First-principles data

When a single W adatom on Al(111) with Pt in a quarter of its top layer is calculated with r2SCAN+rVV10 (remark: the added element's arrangement is assumed), the distance to the closest Al atom at the transition state for the easiest surface hop is 2.47 Å, the vertical distance above the clean surface's outermost atom at the saddle of the minimum-barrier hop is 1.89 Å and the abs(μ_spin) on the adatom (Hirshfeld, easiest-hop saddle) is 2.47 Bohr magnetons.